DFT (r2SCAN) run on amorphous In-Ga-Zn-O (In:Ga:Zn = 3:2:1), In atom (bonded to 5 O; 3.56 Å from the defect) at interstitial H (charge -1; as a hydroxyl; nearest metals Ga at 2.4 Å, In at 2.5 Å, In at 2.8 Å, In at 3.0 Å and In at 3.6 Å) (remark: such values missed their lab check, which had only other elements; a learned potential made the glass; it may ionize in a larger cell; metals trap two of the electrons, and in HSE06 such forms are almost never as stable as charge +1) finished: ¹¹⁵In nuclear quadrupole coupling constant (C_Q) = -213 MHz, quadrupolar asymmetry parameter ηQ = 0.50
DFT (r2SCAN) run on amorphous In-Ga-O with In:Ga = 1:2, In atom (bonded to 5 O at 2.11 to 2.24 Å), quenched sample no. 7, free of defects (remark: such values missed their lab check, which had only other elements; a learned potential made the glass) finished: ¹¹⁵In nuclear quadrupole coupling constant (C_Q) = -209 MHz, quadrupolar asymmetry parameter ηQ = 0.62
DFT (r2SCAN) run on amorphous In-Ga-Zn-O (In:Ga:Zn = 2:3:1), In atom (bonded to 5 O; 2.20 Å from the defect) at an O vacancy (charge +2; the missing O was bonded to 3 In; nearest metals In at 2.2 Å, In at 2.4 Å, In at 2.7 Å, Ga at 2.8 Å and Zn at 3.3 Å) (remark: such values missed their lab check, which had only other elements; a learned potential made the glass) finished: ¹¹⁵In nuclear quadrupole coupling constant (C_Q) = 213 MHz, quadrupolar asymmetry parameter ηQ = 0.80
LAK on r2SCAN geometries run on amorphous In-Zn-O with In:Zn = 5:1, In atom (bonded to 5 O; 3.96 Å from the defect) at an O vacancy (charge +2; the missing O was bonded to 3 In; nearest metals In at 2.3 Å, In at 2.5 Å, In at 3.0 Å, In at 3.6 Å and In at 3.7 Å) (remark: such values missed their lab check, which had only other elements; a learned potential made the glass; includes a lasting rearrangement of the glass) finished: ¹¹⁵In nuclear quadrupole coupling constant (C_Q) = 166 MHz
LAK on r2SCAN geometries run on amorphous In-Zn-O with In:Zn = 1:2, In atom (bonded to 5 O; to 6 O without the defect; 2.65 Å from the defect) at an O vacancy with two H 4.3 Å away (charge 0; as two H on metals; the missing O was bonded to 4 In; the metals nearest to the vacant site are In at 2.2 Å, In at 2.7 Å, In at 2.7 Å, In at 2.9 Å and Zn at 3.0 Å) (remark: such values missed their lab check, which had only other elements; a learned potential made the glass; includes a lasting rearrangement of the glass) finished: ¹¹⁵In nuclear quadrupole coupling constant (C_Q) = 339 MHz
DFT (r2SCAN) run on amorphous In-Ga-Zn-O (In:Ga:Zn = 4:1:1), In atom (bonded to 6 O; 2.66 Å from the defect) at an O vacancy holding one H (charge -1; as H on metal; the missing O was bonded to 4 In; nearest metals In at 1.6 Å, In at 2.0 Å, In at 2.3 Å, In at 2.7 Å and In at 3.8 Å) (remark: such values missed their lab check, which had only other elements; a learned potential made the glass; it may ionize in a larger cell; metals trap two of the electrons, and in HSE06 such forms are almost never as stable as charge +1) finished: ¹¹⁵In nuclear quadrupole coupling constant (C_Q) = -172 MHz, quadrupolar asymmetry parameter ηQ = 0.85
LAK on r2SCAN geometries run on amorphous In-Ga-O with In:Ga = 3:1, In atom (bonded to 6 O; 3.81 Å from the defect) at an O vacancy (charge +2; the missing O was bonded to 3 In and 1 Ga; nearest metals In at 2.0 Å, In at 2.0 Å, Ga at 2.2 Å, In at 2.6 Å and Ga at 3.7 Å) (remark: such values missed their lab check, which had only other elements; a learned potential made the glass) finished: ¹¹⁵In nuclear quadrupole coupling constant (C_Q) = 162 MHz
DFT (r2SCAN) run on amorphous In-Ga-O with In:Ga = 2:1, In atom (bonded to 6 O; 3.17 Å from the defect) at interstitial H (charge -1; as H on metal; nearest metals In at 1.9 Å, In at 2.3 Å, Ga at 3.0 Å, Ga at 3.1 Å and In at 3.2 Å) (remark: such values missed their lab check, which had only other elements; a learned potential made the glass; usually not the lowest form at this charge) finished: ¹¹⁵In nuclear quadrupole coupling constant (C_Q) = 205 MHz, quadrupolar asymmetry parameter ηQ = 0.42
DFT (r2SCAN) run on amorphous In-Ga-O with In:Ga = 1:1, In atom (bonded to 5 O; 3.15 Å from the defect) at interstitial H (charge -1; as a hydroxyl; nearest metals Ga at 2.6 Å, In at 2.6 Å, In at 2.6 Å, Ga at 3.1 Å and In at 3.2 Å) (remark: such values missed their lab check, which had only other elements; a learned potential made the glass; it may ionize in a larger cell; metals trap two of the electrons, and in HSE06 such forms are almost never as stable as charge +1; includes a lasting rearrangement of the glass) finished: ¹¹⁵In nuclear quadrupole coupling constant (C_Q) = 224 MHz, quadrupolar asymmetry parameter ηQ = 0.85
DFT (r2SCAN) run on amorphous In-Zn-O with In:Zn = 2:1, In atom (with a share of the trapped electrons; neighbours O at 2.14, 2.18, 2.21 and 2.33 Å; nearest metal In at 2.94 Å; 1.91 Å from the defect) at an O vacancy (charge 0; the missing O was bonded to 2 In and 1 Zn; nearest metals In at 1.5 Å, In at 1.9 Å, Zn at 2.1 Å, Zn at 3.6 Å and In at 3.6 Å) (remark: such values missed their lab check, which had only other elements; a learned potential made the glass; includes a lasting rearrangement of the glass) finished: ¹¹⁵In nuclear quadrupole coupling constant (C_Q) = -264 MHz, quadrupolar asymmetry parameter ηQ = 0.20
HSE06 on r2SCAN geometries run on amorphous In-Ga-Zn-O (In:Ga:Zn = 3:1:1), In atom (bonded to 5 O at 2.07 to 2.23 Å), quenched sample no. 6, free of defects (remark: such values missed their lab check, which had only other elements; a learned potential made the glass) finished: ¹¹⁵In nuclear quadrupole coupling constant (C_Q) = -170 MHz
DFT (r2SCAN) run on amorphous In-Zn oxide (In:Zn = 1:5), In atom (bonded to 5 O; 3.65 Å from the defect) at an O vacancy holding two H (charge +2; as one H on metal and a hydroxyl; the missing O was bonded to 2 In and 2 Zn; nearest metals Zn at 1.8 Å, In at 2.4 Å, In at 2.4 Å, Zn at 2.8 Å and Zn at 3.6 Å) (remark: such values missed their lab check, which had only other elements; a learned potential made the glass) finished: ¹¹⁵In nuclear quadrupole coupling constant (C_Q) = 323 MHz, quadrupolar asymmetry parameter ηQ = 0.68
DFT (r2SCAN) run on amorphous In-Ga-Zn-O (In:Ga:Zn = 1:1:4), In atom (bonded to 6 O at 2.10 to 2.48 Å), quenched sample no. 6, free of defects (remark: such values missed their lab check, which had only other elements; a learned potential made the glass) finished: ¹¹⁵In nuclear quadrupole coupling constant (C_Q) = 358 MHz, quadrupolar asymmetry parameter ηQ = 0.49
DFT (r2SCAN) run on reduced-density amorphous InGaZnO4 (ρ = 4.75 g cm⁻³), In atom (bonded to 5 O; 3.36 Å from the defect) at an O vacancy (charge +2; the missing O was bonded to 2 Ga and 2 Zn; nearest metals Ga at 1.7 Å, Zn at 2.1 Å, Ga at 2.5 Å, Zn at 2.7 Å and Ga at 3.1 Å) (remark: such values missed their lab check, which had only other elements; a learned potential made the glass; includes a lasting rearrangement of the glass) finished: ¹¹⁵In nuclear quadrupole coupling constant (C_Q) = -416 MHz, quadrupolar asymmetry parameter ηQ = 0.68
DFT (r2SCAN) run on amorphous In-Ga-Zn-O (In:Ga:Zn = 10:1:1), In atom (bonded to 6 O; 3.82 Å from the defect) at an O vacancy (charge 0; the missing O was bonded to 3 In and 1 Zn; nearest metals In at 2.1 Å, In at 2.1 Å, Zn at 2.6 Å, In at 2.9 Å and Zn at 3.7 Å) (remark: such values missed their lab check, which had only other elements; a learned potential made the glass) finished: ¹¹⁵In nuclear quadrupole coupling constant (C_Q) = 143 MHz, quadrupolar asymmetry parameter ηQ = 0.22
DFT (r2SCAN) run on amorphous In-Ga-Zn-O (In:Ga:Zn = 2:1:3), In atom (bonded to 5 O; to 6 O without the defect; 2.50 Å from the defect) at an O vacancy (charge +2; the missing O was bonded to 3 In and 1 Zn; nearest metals In at 2.2 Å, Zn at 2.4 Å, In at 2.4 Å, In at 2.5 Å and Zn at 2.8 Å) (remark: such values missed their lab check, which had only other elements; a learned potential made the glass) finished: ¹¹⁵In nuclear quadrupole coupling constant (C_Q) = 189 MHz, quadrupolar asymmetry parameter ηQ = 0.52
HSE06 on r2SCAN geometries run on amorphous In-Ga-Zn oxide (In:Ga:Zn = 5:1:6), In atom (bonded to 6 O at 2.09 to 2.30 Å), defect-free, quenched sample 7 (remark: such values missed their lab check, which had only other elements; a learned potential made the glass) finished: ¹¹⁵In nuclear quadrupole coupling constant (C_Q) = -176 MHz
HSE06 on r2SCAN geometries run on amorphous In-Ga-Zn-O (In:Ga:Zn = 2:1:1), In atom (bonded to 6 O; 3.78 Å from the defect) at an O vacancy with one H 2.6 Å away (charge -1; as H on metal; the missing O was bonded to 3 In; the metals nearest to the vacant site are In at 1.7 Å, In at 1.8 Å, In at 2.3 Å, In at 3.1 Å and Ga at 3.4 Å) (remark: such values missed their lab check, which had only other elements; a learned potential made the glass; it may ionize in a larger cell; metals trap two of the electrons, and in HSE06 such forms are almost never as stable as charge +1) finished: ¹¹⁵In nuclear quadrupole coupling constant (C_Q) = 111 MHz
DFT (r2SCAN) run on amorphous In-Zn-O with In:Zn = 1:3, In atom (bonded to 6 O; to 5 O without the defect; 3.42 Å from the defect) at an O vacancy holding two H (charge +2; as one H on metal and a hydroxyl; the missing O was bonded to 4 Zn; nearest metals Zn at 1.9 Å, Zn at 1.9 Å, Zn at 2.1 Å, Zn at 3.2 Å and Zn at 3.4 Å) (remark: such values missed their lab check, which had only other elements; a learned potential made the glass) finished: ¹¹⁵In nuclear quadrupole coupling constant (C_Q) = -221 MHz, quadrupolar asymmetry parameter ηQ = 0.80
DFT (r2SCAN) run on amorphous In2O3, In atom (bonded to 5 O; 3.60 Å from the defect) at an O vacancy (charge +2; the missing O was bonded to 4 In; nearest metals In at 2.2 Å, In at 2.6 Å, In at 2.7 Å, In at 2.8 Å and In at 3.6 Å) (remark: such values missed their lab check, which had only other elements; a learned potential made the glass; includes a lasting rearrangement of the glass) finished: ¹¹⁵In nuclear quadrupole coupling constant (C_Q) = -209 MHz, quadrupolar asymmetry parameter ηQ = 0.73
HSE06 on r2SCAN geometries run on amorphous In-Ga-O with In:Ga = 1:5, In atom (bonded to 6 O; 3.97 Å from the defect) at interstitial H (charge -1; as a hydroxyl; nearest metals Ga at 2.2 Å, Ga at 2.3 Å, Ga at 2.3 Å, Ga at 2.6 Å and Ga at 2.7 Å) (remark: such values missed their lab check, which had only other elements; a learned potential made the glass; metals trap two of the electrons, and in HSE06 such forms are almost never as stable as charge +1; includes a lasting rearrangement of the glass) finished: ¹¹⁵In nuclear quadrupole coupling constant (C_Q) = 181 MHz
DFT (r2SCAN) run on amorphous In-Ga-Zn-O (In:Ga:Zn = 2:1:2), In atom (bonded to 5 O; to 6 O without the defect; 3.53 Å from the defect) at interstitial H (charge +1; as a hydroxyl; nearest metals Zn at 2.5 Å, In at 2.7 Å, Zn at 2.7 Å, In at 2.8 Å and In at 3.5 Å) (remark: such values missed their lab check, which had only other elements; a learned potential made the glass; includes a lasting rearrangement of the glass; the sign means little, as η is near 1) finished: ¹¹⁵In nuclear quadrupole coupling constant (C_Q) = 337 MHz, quadrupolar asymmetry parameter ηQ = 0.90
DFT (r2SCAN) run on amorphous In-Ga-Zn oxide (In:Ga:Zn = 3:1:2), In atom (bonded to 5 O; 3.17 Å from the defect) at interstitial H (charge -1; as a hydroxyl; nearest metals Ga at 2.3 Å, In at 2.6 Å, In at 2.8 Å, In at 2.8 Å and Ga at 3.0 Å) (remark: such values missed their lab check, which had only other elements; a learned potential made the glass; it may ionize in a larger cell; metals trap two of the electrons, and in HSE06 such forms are almost never as stable as charge +1) finished: ¹¹⁵In nuclear quadrupole coupling constant (C_Q) = -252 MHz, quadrupolar asymmetry parameter ηQ = 0.61
HSE06 on r2SCAN geometries run on amorphous In-Ga-Zn oxide (In:Ga:Zn = 1:1:2), In atom (bonded to 5 O; 3.07 Å from the defect) at interstitial H (charge -1; as a hydroxyl; nearest metals Ga at 2.3 Å, Zn at 2.4 Å, In at 3.0 Å, Ga at 3.1 Å and In at 3.1 Å) (remark: such values missed their lab check, which had only other elements; a learned potential made the glass; it may ionize in a larger cell; metals trap two of the electrons, and in HSE06 such forms are almost never as stable as charge +1) finished: ¹¹⁵In nuclear quadrupole coupling constant (C_Q) = -233 MHz